{"formula": "NaLa2FeO6", "sg": "R-3", "xc": "DD-r2SCANH", "calculated largest eigenvalue gap in the neighborhood of the Fermi level [eV]": 2.884, "calculated gap between the highest occupied and lowest unoccupied levels [eV]": 2.884, "largest local magnetic moment (spin contribution) [μ_B]": 2.730}
{"formula": "Rb2Pd3S4", "sg": "Fddd", "xc": "HSE", "calculated band gap E_g [eV]": 2.27}
{"formula": "CaAl2Si2", "sg": "P63/mmc", "case": "neutral vacancy on the Ca sublattice (VCa), 30 atoms per supercell, pure elements as reference", "xc": "DFT-LDA", "remark": "doubtful: it includes the strain energy of another functional's geometry", "formation energy E_f [eV]": 3.25}
{"formula": "BaIr", "sg": "R-3m", "xc": "r²SCAN", "cell length a [Å]": 4.393, "unit-cell parameter c [Å]": 26.35}